Computed values

With DFT (PBEsol), we obtain for Ta13Cr3 (Amm2, no. 38) a mean density of states in a window of roughly ±0.4 eV centred on EF of 1.181 states/eV per atom.

Calculations on a (100) slab of Sr2MnO3Cl (P4/nmm, no. 129) (9.6 Å thin film) with r2SCAN meta-GGA yield a net magnetization of 0.57 Bohr magnetons per atom.

Calculations on Ba3GeO5 (P-43m) with HSE06 hybrid DFT yield a calculated largest gap near EF of 3.863 eV and a calculated E_LUMO − E_HOMO of 3.863 eV.

With r²SCAN+rVV10, we obtain for a (110) slab of Y5Ru4Ni (P4/mmm, no. 123) (7.1 Å thin film) a calculated VBM–CBM gap of 0.00 eV.

With r2SCAN meta-GGA, we obtain for vanadium substituting for titanium (next to 8 Mn) in Ti4Mn3Fe (P4/mmm, no. 123) (site fraction 1/16) (remark: doubtful) a ΔE_sub of -0.19 eV.

Calculations on a (10-11) slab of Au4InGa2 (R-3m, no. 166) (7.3 Å thin film) with HSE06 hybrid DFT yield a calculated VBM–CBM gap of 0.00 eV.

With HSE06 hybrid DFT, we obtain for hydrogen substituting for fluorine in ReO3-type ScF3 (site fraction 1/24) a ΔE_sub of 5.26 eV.

Calculations on a (100) film of Rh2CoSe6 (about 9 Å thick (on the ordered crystal's own axes), with Te for the outermost Se) with HSEsol+SOC (remark: doubtful: the average over energy may be far from the value at the Fermi level itself, and can even change the other way) yield a mean density of states in a window of roughly ±0.2 eV centred on EF of 0.570 states/eV per atom.

With r2SCAN meta-GGA, we obtain for Pb4S2SeTe (R-3m, no. 166) a calculated largest gap near EF of 0.785 eV and a calculated E_LUMO − E_HOMO of 0.785 eV.

With DFT (PBEsol), we obtain for antimony substituting for beryllium in zinc blende BeS (site fraction 1/16) (remark: doubtful: the moment doesn't fit the electron count, so bands are partly filled on this k-mesh) a calculated largest gap near EF of 1.101 eV and a calculated E_LUMO − E_HOMO of 0.000 eV. In experiments on undoped BeS (F-43m), the band gap is 5.5 eV.

With r²SCAN+rVV10, we obtain for a neutral Y-on-Mn antisite in YMn2B2 (I4/mmm) (25-atom cell, from the pure elements) a defect formation enthalpy ΔHf of 4.10 eV.

With MACE-MPA-0 (machine-learned potential), we obtain for Hf4MnRh3 (P4/mmm, no. 123) a formation enthalpy of -0.74 eV per atom.